Simulation summary

* CsCl-type TiTc: r2SCAN mean phonon frequency (Ti) 235 cm-1, mean phonon frequency (Tc) 174 cm-1
* Mn2VSe4 [C2/m]: r2SCAN mean phonon frequency (Mn) 158 cm-1, mean phonon frequency (V) 176 cm-1, mean phonon frequency (Se) 136 cm-1
* MgMn3Te4 [P-4m2]: r2SCAN+rVV10 mean phonon frequency (Mg) 230 cm-1, mean phonon frequency (Mn) 155 cm-1, mean phonon frequency (Te) 98 cm-1
* GeTeSe [C2/m]: r2SCAN+rVV10 mean phonon frequency (Ge) 178 cm-1, mean phonon frequency (Te) 90 cm-1, mean phonon frequency (Se) 124 cm-1
* C7H2NBr2Cl [P21/m]: r2SCAN+rVV10 mean phonon frequency (C) 840 cm-1, mean phonon frequency (H) 1648 cm-1, mean phonon frequency (N) 523 cm-1, mean phonon frequency (Br) 125 cm-1, mean phonon frequency (Cl) 212 cm-1
* CdZnSi2As4 [I-4]: r2SCAN mean phonon frequency (Cd) 108 cm-1, mean phonon frequency (Zn) 140 cm-1, mean phonon frequency (Si) 335 cm-1, mean phonon frequency (As) 179 cm-1
* LiBrO4·3H2O [P63mc]: r2SCAN+rVV10 mean phonon frequency (Li) 360 cm-1, mean phonon frequency (H) 1682 cm-1, mean phonon frequency (Br) 328 cm-1, mean phonon frequency (O) 404 cm-1
* AgCrSnSe4 [Imma]: r2SCAN mean phonon frequency 147 cm-1, Debye temperature of the mean phonon frequency 282 K, widest phonon gap 0 cm-1, zero point energy 27.4 meV/atom, isochoric specific heat at 298 K 0.280 J/(g K)
* KGe2V3O9 [P63/mmc]: r2SCAN+U mean phonon frequency (K) 110 cm-1, mean phonon frequency (Ge) 302 cm-1, mean phonon frequency (V) 291 cm-1, mean phonon frequency (O) 463 cm-1
* RePCl9 [P-1]: r2SCAN+rVV10 mean phonon frequency (Re) 136 cm-1, mean phonon frequency (P) 463 cm-1, mean phonon frequency (Cl) 196 cm-1
* BeSnN2 [Pna21]: r2SCAN mean phonon frequency (Be) 574 cm-1, mean phonon frequency (Sn) 194 cm-1, mean phonon frequency (N) 563 cm-1
* GaNbO4 [Pnc2]: r2SCAN mean phonon frequency (Ga) 214 cm-1, mean phonon frequency (Nb) 257 cm-1, mean phonon frequency (O) 461 cm-1